Simulation summary

Task: estimate the PBEsol ΔSCF on r2SCAN+rVV10 geometries result for a W atom (in F4W; bonded to 4 F, and to 2 O of the surface) of the adsorbed product of the step WF5* → WF4* + F* (earlier: WF6 dissociates at its bond to F) on clean m-ZrO₂(1̄11) (adsorbate coverage of 0.75 per nm²) (remark: not checked against measurements; the product may have lower forms; less sure, as electrons probably drifted into a level that the hole pulls down; less sure for a transition metal in a compound).
Answer: tungsten 4f7/2 core-electron binding energy shift (ΔCEBE) from W bonded to 6 F in gaseous WF₆ -4.12 eV

Task: estimate the r2SCAN ΔSCF on r2SCAN+rVV10 geometries result for a W atom (in ClO2W; bonded to 2 O and Cl, and to Cu of the surface) of reacted WO2Cl2 (split into ClO2W (on Cu) and Cl (on Cu)) on bare Cu(111) (coverage 1.14 per nm²) (remark: not checked against measurements; other products may be lower; less sure for a transition metal in a compound).
Answer: work-function-corrected W 4f7/2 BE shift (adsorbate-free surface Φ added) relative to W coordinated by 2 O and 2 Cl in gas-phase WO₂Cl₂ -4.48 eV, W 4f7/2 initial-state CLS (vs. W bonded to 2 O and 2 Cl in gas-phase WO₂Cl₂, adsorbate-free surface work function added) -0.84 eV and final-state (screening) part of the W 4f7/2 shift (relative to W bonded to 2 O and 2 Cl in gaseous WO2Cl2, after adding the adsorbate-free surface's work function) -3.64 eV